DFT results

[one-shot HSE06 on r²SCAN+rVV10 orbitals and geometries] freestanding Hf0.5Zr0.5O2 membrane with (001) faces and 6 cation layers, derived from the polar oIII polymorph (Pca2_1), c as polar axis, alternating Hf and Zr planes, 1×2 cell, positive face terminated by 2 OH⁻ and negative face by 2 H⁺, 1 Zn for Hf with 1 O vacancy per cell of 53 Å², dopants in the outermost cation layer on the negative side (remark: not checked against measurements; includes a lasting rearrangement of the host; sensitive to the arrangement of H; the k-mesh can miss a band edge): ionization potential of the positively poled surface = 7.48 eV, IP (P⁻ surface) = 7.41 eV, electron affinity (EA) on the face with positive polarisation charge = 2.20 eV, electron affinity E_vac − EC on the side with negative bound polarization charge = 2.13 eV, computed electronic band gap (counting any surface states) = 5.28 eV
[one-shot HSE06 on r²SCAN+rVV10 orbitals and geometries] m-HfO2 (010) slab in vacuum (P21/c, 5 cation layers), before adsorption (remark: not checked against measurements; the k-mesh can miss a band edge): ionisation potential averaged over the two faces = 8.96 eV, E_vac − E_CBM averaged over both faces = 3.86 eV
[one-shot HSE06 on r²SCAN+rVV10 orbitals and geometries] freestanding (010)-oriented antipolar Pbca Hf0.5Zr0.5O2 thin film with a thickness of 6 cation layers, Miller indices referred to a 10.0 × 5.2 × 5.1 Å cell, alternating Hf and Zr planes, 2 O replaced by NH per 51 Å² cell on each surface (remark: this method missed its lab check; sensitive to the arrangement of H; the k-mesh can miss a band edge): bulk-based ionization potential (IP) of the surface with higher E_vac = 8.64 eV, E_vac − E_VBM(bulk) on the side with the lower vacuum level = 8.49 eV
[r²SCAN+rVV10] freestanding Hf0.5Zr0.5O2 membrane with (100) faces and 6 cation layers, derived from the polar oIII polymorph (Pca2_1), polar axis c, Hf and Zr in alternate planes, 1×2 cell, bare, doped with 1 La for Hf and 1 F for O per 51 Å² cell, dopants in the outermost cation layer at the face with the lower vacuum level before doping (remark: not checked against measurements; the doped film is only metastable; the k-mesh can miss a band edge): ionisation potential at the surface with the higher vacuum level before doping = 7.58 eV, ionization potential, face with the lower vacuum level before doping = 6.51 eV, χ at the face whose vacuum level was higher before doping = 3.43 eV, electron affinity on the side that had the lower vacuum level in the undoped film = 2.35 eV, computed electronic band gap (counting any surface states) = 4.15 eV
[r²SCAN+rVV10] unsupported 8-cation-layer slab model of the (110) surface of cubic fluorite CeO2 (Fm-3m), NH3 adsorbed on both faces, 2 per 42 Å² on each (remark: the same calculation in HSE06 missed its lab check; sensitive to the arrangement of H; the k-mesh can miss a band edge): average bulk-referenced IP of the two surfaces = 4.46 eV
[one-shot HSE06 on r²SCAN+rVV10 orbitals and geometries] a free-standing (110) film of 4 cation layers cut from α-PbO2-type (Pbcn) TiO2, indexed on a 4.5 × 5.5 × 4.9 Å cell, with 2 HF taken up on each face per 35 Å² cell (remark: this method missed its lab check; sensitive to the arrangement of H; the k-mesh can miss a band edge): average bulk-referenced IP of the two surfaces = 8.76 eV